Ag(111)/SrO-terminated SrTiO3(001) interface by r2SCAN+rVV10 => interface distance d_int 2.68 Å